| Crystal | Case | Method | Remark | Quadrupole coupling C_Q of ¹⁷O [MHz] | Field-gradient asymmetry η |
|---|---|---|---|---|---|
| low-density amorphous InGaZnO$_{4}$ (5.53 g/cm³) | O atom (bonded to 1 In and 2 Ga at 1.84 to 2.50 Å), pristine, quenched model 6 | DFT-r2SCAN | such values missed their lab check; a learned potential made the glass; the sign means little, as η is near 1 | -4.93 | 0.97 |